wurtzite gallium nitride, aluminum–lithium complex (Al_Ga–Li_Ga), charge 0, spin 1, about C1 symmetry, nucleus: Ga with 4 N at 1.93 to 1.95 Å, 1.95 Å from the atom with the most spin, the lower in isotropic coupling's size of 2 such | PBEsol on HSE06 geometries | C_Q(⁶⁹Ga): 10.1 MHz | net spin within the atom's Voronoi cell: -0.001 electrons
interstitial H near the interfaces of the ZrO2/SiO2/Si(001) structure, 0.7 Å into amorphous SiO2 from interface 2, the first SiO2/ZrO2 interface, bonded to 1 O at charge +1 and to 2 Zr at charge -1 | HSE06 (remark: one site in one model; the H stays a proton, with its electrons on the stack's own atoms) | net spin moment of the cell at charge 0: 1 μ_B | d(H–O), shortest bond of the H atom, q = 0: 0.974 Å | Q(H) from IAO analysis, charge state 0: 0.41 e | largest Hirshfeld atomic magnetic moment, on Zr, in charge state 0: 0.51 μ_B
Si3N4/Al0.25Ga0.75N (polar faces), Si atom (bonded to 3 N at 1.70 to 1.77 Å and 1 Se at 2.30 Å; bonded to the added Se; 2.1 Å into the amorphous Si3N4 from the interface at the metal face (0001) of Al0.25Ga0.75N) at an N dangling bond (backed by two Si and one Al) with Se in place of the N (charge +2; 1.4 Å into the amorphous Si3N4 from the interface at the metal face (0001) of Al0.25Ga0.75N) in a stack | HSE06 ΔSCF (remark: atoms' shifts narrowly missed their lab check; one small model of the interface; includes a wider rearrangement of the stack; its carriers may lie in a trap of the stack's own; a bond of the stack has broken; the frozen core made Si's shifts 12% too large in test molecules) | ΔBE (Si 2p, same atom, with defect minus without): 0.37 eV
indium gallium oxide (amorphous, 3 In per 1 Ga), Ga atom (neighbours O at 1.82, 1.86 and 1.87 Å; H at 1.55 Å; nearest metal Ga at 3.03 Å; 1.55 Å from the defect) at an O vacancy holding two H (charge 0; as two H on metals; the missing O was bonded to 2 In and 2 Ga; nearest metals Ga at 1.8 Å, In at 2.3 Å, Ga at 2.5 Å, In at 2.6 Å and Ga at 3.5 Å) | HSE06 on r2SCAN geometries (remark: such values missed their lab check; a learned potential made the glass; the sign means little, as η is near 1) | ⁷¹Ga quadrupolar coupling constant C_Q: 20.5 MHz | electric field gradient asymmetry parameter: 0.91
Al(CH3CH(CH2)CH3)* decomposition to Al* and CH3CH(CH2)CH3* on aluminum-terminated NiAl(100) | r2SCAN+rVV10//rev-vdW-DF2 (remark: this method puts whole depositions too far uphill) | reaction energy with each species adsorbed separately: -0.34 eV
bare TiN(100), ordered monolayer of the thiol C6H5F9S (R-SH → RS* + ½ H2, R = 1H,1H,2H,2H-perfluorohexyl), 3.74 molecules per nm², 2 per cell | rev-vdW-DF2 (remark: not checked against measurements) | SAM formation energy per molecule vs the unfunctionalized surface and gas-phase precursor (negative if exothermic): -1.55 eV | grafting energy per unit area from the vapour onto the ungrafted surface (negative = favourable): -5.8 eV/nm² | bare-substrate work function: 3.19 eV
β-gallium oxide (No. 12), lead substitutional on gallium (Pb_Ga), q = 0, S = 1/2, 6-fold coordinated Ga site with a mean O–Ga distance of 2.00 Å, approximate Cs symmetry | HSE06 (remark: this charge is never the stable one) | combined contribution of all gallium atoms to the net spin magnetisation: 0.02 electrons | combined contribution of all oxygen atoms to the net spin magnetisation: 0.68 electrons | combined contribution of all lead atoms to the net spin magnetisation: 0.30 electrons
indium zinc oxide (amorphous, 1 In per 2 Zn), 10 non-hydroxyl O atoms (those within 4 Å of the defect) at interstitial H (charge -1; as a hydroxyl; nearest metals Zn at 2.4 Å, In at 2.5 Å, Zn at 2.6 Å, In at 2.7 Å and Zn at 2.7 Å) | r2SCAN (remark: not checked against measurements; a learned potential made the glass; it may ionize in a larger cell; metals trap two of the electrons, and in HSE06 such forms are almost never as stable as charge +1; without the cell's charged background, about 0.2 eV higher per unit of positive charge) | average initial-state O 1s core-level binding energy shift relative to the same atoms in the defect-free structure: -0.04 eV
AlN(10-10), with one OH on each top Al and one H on each top N, band of the O-H stretch of weakly hydrogen-bonded OH bonded to Al (3 modes per cell) at the reacting site before the step O-H* + Hf(NMe2)4 → O-Hf(NMe2)3* + HNMe2, 0.9 nm² cell | r2SCAN+rVV10 | position of the band's lowest-lying mode in the harmonic approximation: 3751 cm^-1 | highest harmonic frequency in the band: 3760 cm^-1
Ga7AlAs8 (F-43m), interstitial Mo, an ordered alloy | DD-RSH-CAM (remark: a lower state may be missing; this method missed its lab check on levels) | zero-phonon line (ZPL) for hole capture at q = 0: 0.91 eV
hydrogen interstitial near the heterointerface of an amorphous HfO2 film on amorphous In2O3, amorphous In2O3 layer, 3.2 Å away from interface 1, bonded to 1 oxygen when the charge is +1 and to 1 indium when it is -1 | HISS (remark: one site in one model; one charge is only metastable; not converged with the cell's size; the same calculation in HSE06 missed its lab check) | (+1/-1) charge transition level above the a-In2O3 VBM: 4.08 eV
adsorbate-free Ru (0001) facet, surface Ru atom (bonded to 9 Ru, and to N, Co and C of the adsorbate; level with the adsorbate-free surface's top heavy atom) beside intact adsorbed Co(CO)3(NO), areal coverage of 0.99 per square nanometer | RPBE ΔSCF on r2SCAN+rVV10 geometries (remark: its lab check passed, but had no case like this; partly dissociated, with a bond stretched by over 18%) | binding energy of the Ru 3d5/2 photoemission line (zero at the Fermi level, calibrated using one measured line): 279.89 eV | Ru 3d5/2 CLS relative to the substrate component: -0.11 eV
Ge(100) 2×1 with both atoms of every dimer bearing one I, etch step (*Ge)2(*GeI)GeI + HF(g) → (*Ge)2(*GeI)GeF + HI(g) (HF replacing I), 1.28 nm² slab cell | r2SCAN+rVV10 | r(Ge-F) at the TS, bond formed: 1.95 Å | r(I-H) at the TS, bond formed: 1.78 Å | r(F-H) at the TS, bond broken: 1.30 Å | r(Ge-I) at the TS, bond broken: 3.13 Å | ω_imag at the TS, lower bound on its absolute value: 537 cm^-1
gallium zinc oxide (amorphous, 5 Ga per 1 Zn), O atom (bonded to 2 Ga and 1 Zn; 3.35 Å from the defect) at an O vacancy (charge +2; the missing O was bonded to 2 Ga and 1 Zn; nearest metals Zn at 2.2 Å, Ga at 2.4 Å, Ga at 2.9 Å, Zn at 3.3 Å and Ga at 3.3 Å) | r2SCAN (remark: not checked against measurements; a learned potential made the glass; includes a lasting rearrangement of the glass; without the cell's charged background, about 0.2 eV higher per unit of positive charge; with the core hole its sign may differ) | initial-state ΔBE(O 1s) vs. the O mean in the defect-free film: -0.01 eV | initial-state O 1s core-level binding energy shift relative to the same atom in the defect-free structure: 0.41 eV
amorphous phase of In-Ga-Zn-O with 5:1:6 cation stoichiometry, O atom (bonded to 4 Zn; 3.10 Å from the defect) at an O vacancy holding one H (charge +1; as H on metal; the missing O was bonded to 1 In and 2 Zn; nearest metals Zn at 1.9 Å, Zn at 2.0 Å, In at 2.3 Å, Zn at 2.8 Å and Zn at 3.1 Å) | r2SCAN (remark: not checked against measurements; a learned potential made the glass; includes a lasting rearrangement of the glass; without the cell's charged background, about 0.2 eV higher per unit of positive charge; with the core hole its sign may differ) | initial-state ΔBE(O 1s) vs. the O mean in the defect-free film: 0.23 eV | initial-state O 1s core-level binding energy shift relative to the same atom in the defect-free structure: 0.16 eV
amorphous phase of In-Ga-Zn-O with 1:2:1 cation stoichiometry, O atom (bonded to 1 In, 1 Ga and 1 Zn; 3.37 Å from the defect) at interstitial H (charge -1; as a hydroxyl; nearest metals Ga at 2.3 Å, Ga at 2.3 Å, Zn at 2.8 Å, Zn at 3.0 Å and In at 3.0 Å) | HSE06 on r2SCAN geometries (remark: such values missed their lab check; a learned potential made the glass; metals trap two of the electrons, and in HSE06 such forms are almost never as stable as charge +1; includes a lasting rearrangement of the glass) | C_Q (e²qQ/h) of ¹⁷O: 5.81 MHz
amorphous phase of In-Ga-Zn-O with 2:1:3 cation stoichiometry, Zn atom (bonded to 4 O; 2.49 Å from the defect) at interstitial H (charge -1; as H on metal; nearest metals Zn at 1.7 Å, Zn at 1.9 Å, Zn at 2.5 Å, Zn at 2.8 Å and Zn at 3.1 Å) | r2SCAN (remark: not checked against measurements; a learned potential made the glass; usually not the lowest form at this charge; includes a lasting rearrangement of the glass; without the cell's charged background, about 0.2 eV higher per unit of positive charge; with the core hole its sign may differ) | initial-state ΔBE(Zn 1s) vs. the Zn mean in the defect-free film: -0.27 eV | initial-state Zn 1s core-level binding energy shift relative to the same atom in the defect-free structure: -0.15 eV
niobium disilicide (NbSi2) (No. 180), C40-type, sheared along [01-10] on the (0001) plane, remaining stresses relaxed to zero | r2SCAN | volumetric strain at a shear strain of 1.4%: 0.0 % | volumetric strain at a shear strain of 3.5%: 0.0 % | volumetric strain at a shear strain of 7%: 0.0 % | volumetric strain at a shear strain of 10.5%: 0.2 % | volumetric strain at a shear strain of 14%: 0.4 % | volumetric strain at a shear strain of 17.5%: 0.7 %
gallium zinc oxide (amorphous, 2 Ga per 1 Zn), O atom (bonded to 2 Ga and 1 Zn; 2.56 Å from the defect) at an O vacancy (charge +2; the missing O was bonded to 2 Ga and 1 Zn; nearest metals Zn at 1.7 Å, Ga at 2.2 Å, Ga at 2.6 Å, Ga at 3.1 Å and Zn at 3.1 Å) | LAK on r2SCAN geometries (remark: such values missed their lab check; a learned potential made the glass; includes a lasting rearrangement of the glass) | C_Q (e²qQ/h) of ¹⁷O: 5.44 MHz
aqueous cleavage of the Ti-N bond of Ti(OOH)(OH)2-NHTi(OH)3 (a cluster model of titanium nitride in peroxide) by HCl, 3 additional explicit water molecules, 1 M preassociated etchant, incoming ligand binds to the metal first | LC-ωPBE-D3(BJ)/SMD//B3LYP-D4 (remark: this method missed its lab check; the change with temperature is unreliable; rough, as its top isn't a saddle; the metal has fewer neighbors than in many solids, so may react far more easily than its film; the metal may hold too few waters; ωB97M-V's barriers on metals are below measured ones; forms with a further bridge, which can be much lower, were left out) | log₁₀(k_TST/s⁻¹) per bond (80 °C, [preassociated etchant] = 1 M): 3.9
substitutional chlorine impurity (Cl_O) in an amorphous oxide of Ga and Zn in the atomic ratio 1:5, O site originally coordinated by four Zn atoms at 1.82, 2.05, 2.12 and 2.18 Å | HISS (remark: a learned potential made the glass; not checked against measurements; one site in one model; includes a lasting rearrangement of the glass) | Fermi level, counted upwards from the conduction band minimum, at which the ion takes two electrons and parts into a neutral O vacancy and a distant ion (charge +1): 0.20 eV
Ti2AlC (No. 194), bismuth diffusing by the vacancy mechanism, substituting for Al, as a complex with a vacant Al site | optB86b-vdW on r2SCAN geometries (remark: not checked against measurements) | impurity–vacancy binding energy (positive if attractive): 0.24 eV
palladium (Pd) (No. 225), argon diffusing interstitially, resting configuration: Ar substitutes for Pd and expels it, in Ar gas at 1 bar, ideal dilute solution without compound formation | PBEsol + harmonic transition-state theory on rescaled r2SCAN geometries and vibrations (remark: not checked against measurements; run without spin, though r2SCAN would give the crystal moments; the small cell strains the interstitial, raising its energy; the small cell strains the saddle, raising its energy; a lower path may have been missed; reaching this path from the most stable site may cost more) | log₁₀[Φ/(atoms m⁻¹ s⁻¹)] at 100 °C: -108.2 | log₁₀[Φ/(atoms m⁻¹ s⁻¹)] at 400 °C: -52.9 | log₁₀[Φ/(atoms m⁻¹ s⁻¹)] at 800 °C: -27.2
MgZnO2 (Pmc21) with Ta on 6.25% of the Mg sites (1.3×10²¹ cm⁻³), ordered alloy, periodic array of neutral dopants, at the undoped r2SCAN lattice, site symmetry 1, no spin-orbit coupling | TASK on r2SCAN geometries (remark: the same calculation in HSE06 missed its lab check; another form is close in energy, and other methods may prefer it) | conductivity effective mass along a for the undoped host with rigid bands filled to the same electron concentration: 0.502 m_0 | rigid-band optical effective mass of the undoped host along the b axis at the same electron density: 0.531 m_0 | m*_opt ∥ c (undoped host, rigid bands, same n): 0.513 m_0